With r2SCAN, we obtain for Tutton salt Cs2Mg(SO4)2·6H2O an O 2p electron count per atom (filled states) of 5.0 and a DOS-weighted average of E − E_VBM over occupied O 2p states of -2.98 eV.
Calculations on CsReBr4 (space group #61) with r2SCAN+rVV10 yield a Cs 5p electron count per atom (filled states) of 6.0, a DOS-weighted average of E − E_VBM over occupied Cs 5p states of -7.27 eV, a Re 5d electron count per atom (filled states) of 5.4, a DOS-weighted average of E − E_VBM over occupied Re 5d states of -3.03 eV, a Br 4p electron count per atom (filled states) of 5.4 and a DOS-weighted average of E − E_VBM over occupied Br 4p states of -2.31 eV.